DFT results

Crystal & Symmetry & Method & Result \\
\hline
La5Sn2Si2 & Cmce, no. 64 & DFT (r2SCAN) & electrons per atom (filled shells, Sn 5p) 2.9; band centre from the Fermi level (filled shells, Sn 5p) -1.40 eV; electrons per atom (filled shells, Si 3p) 3.0; band centre from the Fermi level (filled shells, Si 3p) -1.99 eV \\
Ce2CdN2Te2 & P42/nmc & r²SCAN shifted to the HSE06 gap & calculated onset above band gap 0.03 eV; onset of direct absorption at 10 per μm 1.64 eV; direct absorption at 589 nm 17 per μm; efficiency of an ideal solar cell 0.5 μm thick by direct absorption 32.3 % \\
V2FeB2 & Immm, no. 71 & DFT (r2SCAN) & mean Bader basin volume (V) 8.9 Å³; mean Bader basin volume (Fe) 10.9 Å³; mean Bader basin volume (B) 9.1 Å³ \\
Ni2Cu6Au & R-3m & DFT (r2SCAN) & plasma frequency 5.54 eV; rms Fermi velocity 5.84 ×10⁵ m/s; resistivity times mean free path 9.83 ×10⁻¹⁶ Ω m²; lowest plasma frequency 4.98 eV; highest plasma frequency 6.52 eV; resistivity times mean free path along best axis 7.00 ×10⁻¹⁶ Ω m² \\
Ta3Nb2B6 & Cmmm, no. 65 & DFT (r2SCAN) & interband ε2 (3 eV) 14; interband ε2 (5 eV) 12 \\
TiZn13 & C2/m, no. 12 & DFT (r2SCAN) & resistivity times mean free path along worst axis 20.7 ×10⁻¹⁶ Ω m² \\
BaSi2O5 & Pnma & r²SCAN with spin–orbit coupling & valence spin splitting 0.00 meV; valence spin splitting coefficient α 0.00 eV Å; conduction spin splitting 0.00 meV; conduction spin splitting coefficient α 0.00 eV Å \\
Dy4Ni10Ga21 & C2/m, no. 12 & DFT (r2SCAN) & electrons per atom (filled shells, Dy 5d) 2.4; band centre from the Fermi level (filled shells, Dy 5d) -3.02 eV; electrons per atom (filled shells, Ni 3d) 8.9; band centre from the Fermi level (filled shells, Ni 3d) -2.17 eV; electrons per atom (filled shells, Ga 4s) 1.1; band centre from the Fermi level (filled shells, Ga 4s) -6.77 eV \\
HgPu(SO4)2 & C2/m, no. 12 & r²SCAN+rVV10 & calculated whole band gap of the insulating spin 1.95 eV \\
Ba2ZnTcO6 & Fm-3m, no. 225 & DFT (r2SCAN) & field gradient Vzz (Ba) 0.00 ×10²¹ V/m²; field gradient Vzz (Zn) 0.00 ×10²¹ V/m²; field gradient Vzz (Tc) 0.00 ×10²¹ V/m²; field gradient Vzz (O) 4.71 ×10²¹ V/m²; field gradient's asymmetry (O) 0.00; quadrupole coupling size (O) 2.92 MHz \\
NaBaScBr6 & P-31c & r²SCAN+rVV10 & mean electron effective mass 15.00 m_e \\
Gd2Mo2O7 & I41/a, no. 88 & r²SCAN+U & electrons per atom (filled shells, Gd 5d) 1.1; band centre from the valence band top (filled shells, Gd 5d) -4.52 eV; electrons per atom (filled shells, Gd 4f) 7.1; band centre from the valence band top (filled shells, Gd 4f) -4.16 eV; electrons per atom (filled shells, Mo 4d) 3.7; band centre from the valence band top (filled shells, Mo 4d) -3.95 eV \\
Ni2IrSb6 & P-31m & DFT (r2SCAN) & interband ε2 (3 eV) 21; interband ε2 (5 eV) 7.4 \\
Ti2VO6 & Pnnm, no. 58 & r²SCAN+U shifted to the HSE06 gap & onset of direct absorption at 1 per μm 3.05 eV; calculated onset above band gap 0.27 eV; onset of direct absorption at 10 per μm 3.87 eV; direct absorption at 589 nm 0.00 per μm; efficiency of an ideal solar cell 0.5 μm thick by direct absorption 2.7 % \\
SrMgZnGa2 & I-4m2, no. 119 & DFT (r2SCAN) & wavelength (dip in reflectance) 700 nm; reflectance (dip in reflectance) 43 % \\
YbFe4Al8 & I4/mmm, no. 139 & DFT (r2SCAN) & elastic constant (C11) 270 GPa; elastic constant (C12) 29.4 GPa; elastic constant (C13) 39.8 GPa; elastic constant (C33) 260 GPa; elastic constant (C44) 67.9 GPa; elastic constant (C66) 71.1 GPa \\
YMnC2 & P63/mmc, no. 194 & DFT (r2SCAN) & absorption of a small sphere in water (400 to 700 nm) 14 μm²/μm³; absorption of a small sphere in water (700 to 1350 nm) 11 μm²/μm³ \\
Sb2Te2S & Pnma, no. 62 & r²SCAN+rVV10 & volume 31.8 Å³/atom \\
Mn5Sb & Cmmm & DFT (r2SCAN) & field gradient Vzz (Sb) 3.93 ×10²¹ V/m²; field gradient's asymmetry (Sb) 0.34; quadrupole coupling size (Sb) 51.6 MHz; highest NQR line (Sb) 15.1 MHz \\
CoNiRh & P21/m & DFT (r2SCAN) & mean Bader basin volume (Co) 10.7 Å³; mean Bader basin volume (Ni) 10.8 Å³; mean Bader basin volume (Rh) 14.4 Å³ \\
Ti3NiRu2 & P4/mmm & DFT (r2SCAN) & bulk modulus 205 GPa \\
Mg5Pd & Cmmm & DFT (r2SCAN) & permittivity at 633 nm (ε1) -23; permittivity at 633 nm (ε2) 29 \\
Sc6Ni2Ga & Immm, no. 71 & DFT (r2SCAN) & electrons per atom (filled shells, Sc 3d) 1.8; band centre from the Fermi level (filled shells, Sc 3d) -1.44 eV; electrons per atom (filled shells, Ni 3d) 8.9; band centre from the Fermi level (filled shells, Ni 3d) -2.34 eV; electrons per atom (filled shells, Ga 4s) 1.3; band centre from the Fermi level (filled shells, Ga 4s) -6.42 eV \\
La6Ge2VS14 & P3, no. 143 & hybrid DFT (HSE06) & calculated least direct gap 2.23 eV \\
inverse perovskite Tm3InN & - & DFT (r2SCAN) & bulk modulus 101 GPa \\
FrLaS2 & R-3m, no. 166 & hybrid DFT (HSE06) & calculated least direct gap 3.45 eV; calculated band gap with spin-orbit coupling 3.22 eV; calculated least direct gap with spin-orbit coupling 3.35 eV \\
Ra3YbNb2O9 & P-3m1, no. 164 & DFT (r2SCAN) & volume 15.1 Å³/atom \\
LiSnRuO4 & Imma, no. 74 & DFT (r2SCAN) & field gradient Vzz (Li) -0.12 ×10²¹ V/m²; field gradient's asymmetry (Li) 0.29; quadrupole coupling size (Li) 0.118 MHz; highest NQR line (Li) 0.060 MHz; field gradient Vzz (Sn) -8.30 ×10²¹ V/m²; field gradient's asymmetry (Sn) 0.80 \\
Ir3Si & I4/mcm, no. 140 & DFT (r2SCAN) & states at the Fermi level per eV per atom of its element (Ir 5d) 0.70; states at the Fermi level per eV per atom of its element (Si 3p) 0.046 \\
Pt8CuGa2 & C2/m, no. 12 & DFT (r2SCAN) & plasma frequency 3.67 eV; rms Fermi velocity 3.10 ×10⁵ m/s; resistivity times mean free path 14.1 ×10⁻¹⁶ Ω m²; lowest plasma frequency 3.54 eV; highest plasma frequency 3.84 eV; resistivity times mean free path along best axis 12.5 ×10⁻¹⁶ Ω m² \\
K8BaTe6 & I-42m & r²SCAN+rVV10 & electrons per atom (filled shells, Te 5p) 5.2; band centre from the Fermi level (filled shells, Te 5p) -0.91 eV \\
RbAgYBr5 & C2/c, no. 15 & hybrid DFT (HSE06) & calculated band gap 4.25 eV \\